## Zn3Pd2Ba [P6/mmm]
r²SCAN+rVV10 results
modulus of elasticity in shear: 28 GPa
Young's modulus: 74 GPa

## Ta3GaC [Cmcm]
GGA-PBEsol results
formation energy per atom: -0.54 eV atom⁻¹

## GaFe2LaCa2O8 [Pmc21]
HSE results
volume per atom: 12.2 Å³ per atom

## Bi2LuO4Cl [P4/mmm]
r²SCAN+D4 results
magnetization M: 0.00 Bohr magnetons per atom

## GaInAg2O4 [P2/m]
HSE results
calculated Eg^dir: 1.81 eV
calculated SOC-corrected band gap: 1.70 eV

## Li6Zn3B4O12 [P-1]
r²SCAN results
modulus of elasticity in shear: 39 GPa
Young's modulus: 100 GPa

## TaZrNa3Si3O12 [Cc]
r²SCAN results
volume per atom: 13.1 Å³ per atom

## ScBa3Sb3 [R3c]
r²SCAN+rVV10 results
magnetization M: 0.00 Bohr magnetons per atom